## CsNO3 (space group Pmmn)
r²SCAN results
ε_∞ (isotropic average): 2.404
directionally averaged long-wavelength refractive index: 1.550
measured: CsNO3 (hexagonal, P31): refractive index 1.55

## Fe2Ni2Tl (space group R-3m)
PBEsol+DMFT results
max. long-lived d moment (PM state): 2.510 μB
largest instantaneous d-shell moment m_inst: 2.730 μB

## Nb6IrPd (space group I4/mmm)
GGA-PBEsol results
remark: without LO-TO splitting
maximum zone-center phonon frequency (no LO-TO splitting): 237 1/cm

## NaScTe2 (space group R-3m)
GGA-PBEsol results
K_0: 35 GPa

## MgTaIr2 (space group Pmmm)
HSE results
remark: without LO-TO splitting
maximum zone-center phonon frequency (no LO-TO splitting): 359 1/cm

## Ba2MgCaSe4 (space group P2/m)
GGA-PBEsol results
theoretical direct band gap: 1.674 eV

## B3N2P (space group I-4m2)
GAM results
average volume per atom: 8 A^3/atom

## In4AlN5 (space group R3m), -3% uniaxial strain parallel to [1-100]
HSE results
theoretical direct band gap: 0.893 eV
energy relative to the unstrained structure: 7.040 meV/atom
uniaxial stress (tension positive): -5.038 GPa

## Ti4TaAg3 (space group P4/mmm)
r²SCAN+rVV10 results
average volume per atom: 17 A^3/atom

## As2S3 (space group Pnma), constrained to the Sb2S3 lattice
rev-vdW-DF2 results
theoretical direct band gap: 0.644 eV
measured: unstrained As2S3 (phase not stated): smallest direct gap 2.9 eV (single crystal, 10 K, strong direct-transition edge, optical absorption)

## CaMgSF2 (space group P4mm)
mTASK results
remark: doubtful
directional harmonic mean hole mass ⟨1/m_h*⟩⁻¹: 0.992 m_e

## Li2TlAs (space group Fm-3m)
LDA results
remark: without LO-TO splitting
maximum zone-center phonon frequency (no LO-TO splitting): 275 1/cm